Simulation summary

DFT-r2SCAN run on Sr2CuO2ClI [I4mm], (100) surface, 9.9 Å film finished: surface energy per unit area = 0.86 J/m²
r2SCAN+SOC run on AlZn2Y3Mg3 (10-10) [P-62m], 19.7 Å thin film (remark: doubtful: it includes the strain energy of another functional's geometry) finished: surface energy per unit area = 1.32 J/m²
PET-OMat-S (machine-learned potential) run on In3YLa2Te6 (010) [C2/m], 20.0 Å thin film finished: surface energy per unit area = 0.42 J/m²
DFT-HSE06 run on Y2PTe (11-20) [P6_3/mmc], 10.1 Å thin film (remark: doubtful: it includes the strain energy of another functional's geometry) finished: surface energy per unit area = 1.12 J/m²
DFT-HSE06 run on ScCaSe2 (11-20) [R-3m], 7.9 Å thin film (remark: doubtful: it includes the strain energy of another functional's geometry) finished: surface energy per unit area = 0.86 J/m²
r2SCAN+rVV10 run on NiAu2Zn [P4mm], (110) surface, 8.1 Å film finished: surface energy per unit area = 1.56 J/m²
HISS run on Cu4AgNi (11-20) [P-3m1], 7.8 Å thin film (remark: doubtful: it includes the strain energy of another functional's geometry) finished: surface energy per unit area = 1.07 J/m²
DFT-PBEsol run on NaH (001) [Fm-3m], 7.2 Å thin film finished: surface energy per unit area = 0.23 J/m²
MACE-MPA-0 (machine-learned potential) run on Ti2PtAl3 [P63/mmc], (10-10) surface, 8.9 Å film finished: surface energy per unit area = 1.59 J/m²
DFT-HSE06 run on W4Ta (100) [I4/m], 10.7 Å thin film (remark: doubtful: it includes the strain energy of another functional's geometry) finished: surface energy per unit area = 4.04 J/m²
DFT-PBEsol run on AlGaNAs (110) [P222_1], 7.1 Å thin film finished: surface energy per unit area = 0.38 J/m²
TM run on BeZn3Te4 [I-42m], (100) surface, 14.9 Å film (remark: doubtful: it includes the strain energy of another functional's geometry) finished: surface energy per unit area = 0.91 J/m²
optB86b-vdW run on Be2SrN2 (101) [I4/mcm], 8.9 Å thin film (remark: doubtful: it includes the strain energy of another functional's geometry) finished: surface energy per unit area = 1.47 J/m²
DFT-r2SCAN run on Zr2TiZn3 [P4/mmm], (101) surface, 6.1 Å film finished: surface energy per unit area = 2.09 J/m²
optB86b-vdW run on PdRhScMg (110) [F-43m], 8.9 Å thin film (remark: doubtful: it includes the strain energy of another functional's geometry) finished: surface energy per unit area = 1.60 J/m²
DFT-PBEsol run on In3Sr2Ba (101) [P4/mmm], 7.7 Å thin film finished: surface energy per unit area = 0.69 J/m²
DFT-r2SCAN run on KMoPO5Cl [P4/nmm], (100) surface, 12.9 Å film finished: surface energy per unit area = 0.44 J/m²
r2SCAN+D3(BJ)-ATM run on ordered Mg0.5Cd0.5S (11-20) [R3m], 6.1 Å thin film finished: surface energy per unit area = 0.69 J/m²
mBEEF run on CuSr2 (110) [I4/mmm], 8.0 Å thin film (remark: doubtful: it includes the strain energy of another functional's geometry) finished: surface energy per unit area = 0.43 J/m²
PET-OMat-S (machine-learned potential) run on ordered Ga0.2Al0.8P0.8As0.2 (100) [Imm2], 7.8 Å thin film finished: surface energy per unit area = 0.81 J/m²
DFT (LDA) run on CoTiGe2 (100) [P4/nmm], 5.5 Å thin film (remark: doubtful: it includes the strain energy of another functional's geometry) finished: surface energy per unit area = 2.12 J/m²
PBEsol+D3(BJ) run on TeO2 (010) [Fdd2], 13.2 Å thin film (remark: doubtful: it includes the strain energy of another functional's geometry) finished: surface energy per unit area = 0.88 J/m²
r2SCAN+rVV10 run on Ni7W6 (10-11) [R-3m], 12.1 Å thin film finished: surface energy per unit area = 3.65 J/m²
DFT-PBEsol run on CuPdBaSi (11-20) [R3m], 4.2 Å thin film finished: surface energy per unit area = 0.97 J/m²